First-principles data

Crystal & Case & Theory & Remark & min. Si-N bond distance [angstrom] & Largest bond length d(Si–N) [angstrom] & Si–F(ads) bond length [angstrom] \\
\hline
bare (0001)-oriented β-Si3N4 surface & surface Si atom (bonded to 3 N, and to F of the adsorbate; 1.7 Å below the adsorbate-free surface's top heavy atom) beside reacted CF4 (split into CF2 (on N) and 2 × F (on Si)), coverage 0.67 per nm² & r2SCAN+rVV10 & the surface is metastable, as it has a lower form; other products may be lower & 1.70 & 1.75 & 1.61 \\